compound, space group, theory, result
orthorhombic Ga₂Cu₃Y, Cmmm, r2SCAN, "electrons per atom (filled shells, Ga 4p) 2.7; band centre from the Fermi level (filled shells, Ga 4p) -3.42 eV"
rhombohedral AlFe₈TaZr₂, R3m, r2SCAN, "electrons per atom (filled shells, Zr 4d) 3.3; band centre from the Fermi level (filled shells, Zr 4d) -2.46 eV; electrons per atom (filled shells, Ta 5d) 4.0; band centre from the Fermi level (filled shells, Ta 5d) -2.52 eV; electrons per atom (filled shells, Fe 3d) 6.8; band centre from the Fermi level (filled shells, Fe 3d) -2.49 eV"